r2SCAN+rVV10 predicts that NiW3B3 in #63 has a ħω_p (max) of 4.42 eV and a ratio of the largest to the intermediate principal plasma frequency of 1.0.

r2SCAN+rVV10 gives Ti4KS8 in #87 a ħω_p (max) of 2.74 eV and a ratio of the largest to the intermediate principal plasma frequency of 3.1.

r2SCAN+rVV10 predicts that Zr5LiTe4 in #82 has a ħω_p (max) of 2.66 eV and a ratio of the largest to the intermediate principal plasma frequency of 1.3.

r2SCAN+rVV10 gives PdTi3N in #140 a ħω_p (max) of 3.30 eV and a ratio of the largest to the intermediate principal plasma frequency of 1.7.

r2SCAN+rVV10 predicts that HgAgY in #187 has a ħω_p (max) of 4.74 eV and a ratio of the largest to the intermediate principal plasma frequency of 1.2.

r2SCAN+rVV10 predicts that PdSeF in #131 has a ħω_p (max) of 7.94 eV and a ratio of the largest to the intermediate principal plasma frequency of 4.8.

r2SCAN+rVV10 predicts that Bi6AgS9 in #12 has a ħω_p (max) of 3.23 eV and a ratio of the largest to the intermediate principal plasma frequency of 1.3.

r2SCAN+rVV10 gives AuTe2I in #51 a ħω_p (max) of 1.48 eV and a ratio of the largest to the intermediate principal plasma frequency of 1.1.